Computed values

According to PBE0-D3(BJ) on r²SCAN+rVV10 geometries, one triplet O2 molecule in amorphous-phase HfSiO4 (lowest-energy site in one cell, centered 2.65 Å from the nearest atom of the pristine glass, shortest O–O contact 2.74 Å) (remark: not checked against measurements; a learned potential made the glass; the search can miss sites where the gas takes an electron or reacts) has a solution energy (from the free gas, negative if bound) of -0.01 eV.
According to PBE0-D3(BJ) on r²SCAN+rVV10 geometries, one H2 molecule in amorphous Ga2O3 (at one cell's lowest site, centred 2.41 Å from the nearest atom of the undisturbed glass, closest contact H to O 2.16 Å) (remark: not checked against measurements; a learned potential made the glass; for the intact gas, which may also react with the glass) has a solution energy (from the free gas, negative if bound) of 0.04 eV.
At the r²SCAN+rVV10 on rescaled r²SCAN geometries level, interstitial N in V (space group No. 229) (lowest-energy site, N coordinated by 6 V, relative to gas-phase N2) (remark: the same calculation in r2SCAN missed its lab check on heats of solution; run without spin, though r2SCAN would give the crystal moments) shows a solution energy (without zero-point energy) of -3.41 eV and a solution energy (with zero-point energy from r2SCAN) of -3.38 eV.
At the r²SCAN level, P trapped at a vacancy of Al in CuAl2 (space group I4/mcm) (P next to 2 Cu and 4 Al, including the vacancy's formation, P taken from P2 gas, removed Al referred to the pure element) (remark: not checked against measurements) shows a solution energy (without zero-point energy) of -0.40 eV and a solution energy (with zero-point energy) of -0.38 eV.